Computed values

[HSE06] Bi2 O5 Pb2 (space group C2/m, No. 12): calculated direct band gap = 2.69 eV